Computed values

* gas-phase reaction Si(CH3)2(N(CH3)2)2 + SiH3NHSiH3 → Si(CH3)2(N(CH3)2)(N(SiH3)2) + HN(CH3)2, second reactant: a molecular model of an imide bridge; surface modeled: silicon nitride: ωB97X-D3(BJ) Δ<sub>r</sub>S(298 K, 1 bar) -11.6 J/(mol K)
* abstraction reaction Ni(TMEDA)Cl<sub>2</sub> + O -> Ni(CH<sub>3</sub>N(CH<sub>2</sub>)CH<sub>2</sub>CH<sub>2</sub>N(CH<sub>3</sub>)CH<sub>3</sub>)Cl<sub>2</sub> + OH (gas phase), tmeda: tetramethylethylenediamine: ωB97X-D3(BJ) (remark: spin-contaminated) Δ<sub>r</sub>S(298 K, 1 bar) 23.0 J/(mol K), ZPE correction to ΔH<sub>rxn</sub> -10.9 kJ/mol
* gas-phase protonolysis Al(CH<sub>3</sub>CH(CH<sub>3</sub>)O)(CH<sub>3</sub>O)(CH<sub>3</sub>) + CH<sub>3</sub>OH → Al(CH<sub>3</sub>CH(CH<sub>3</sub>)O)(CH<sub>3</sub>O)<sub>2</sub> + CH<sub>4</sub>: ωB97X-D3(BJ) Δ<sub>r</sub>S(298 K, 1 bar) -33.3 J/(mol K), ZPE correction to ΔH<sub>rxn</sub> -0.1 kJ/mol
* gas-phase reaction LaCp2(NHtBu) → LaCp2 + NHtBu: PBE0-D3(BJ) (remark: not checked against measurements) ΔS<sub>rxn</sub> at 298 K and 1 bar 196 J/(mol K)